Simulation summary

We ran harmonic transition-state theory on r2SCAN+rVV10//rev-vdW-DF2 on the reaction Al(CH3)3* → Al(CH3)2* + CH3* on Mo(321) precovered with 7.2 Cl per nm² (1.11 nm² cell) (remark: the same calculation in rev-vdW-DF2 missed its lab check on clean surfaces' barriers; the layer rearranges into a higher form than its reference, and a lower one may exist; may be too fast, as any rise to the separated fragments isn't counted) and found that its decadic logarithm of the reactive sticking coefficient at 300 °C in the absence of blocking by the layer is -0.4.
When BH3* → BH2* + H* on Ru(0001) with 1.3 hfac ligands per nm² preadsorbed (1.59 nm² cell, hfac: hexafluoroacetylacetonate) is calculated with harmonic transition-state theory on rev-vdW-DF2 (remark: this method missed its lab check on clean surfaces' barriers; any barrier to entering the layer is left out), the decadic logarithm of the reactive sticking coefficient at 300 °C in the absence of blocking by the layer is 0.0.